- Al₂GaPAs₂ (Imm2, no. 44): PBEsol ΔH_mix relative to Ga₃PAs₂ (Imm2) and Al₃PAs₂ (Imm2) 6.976 meV/atom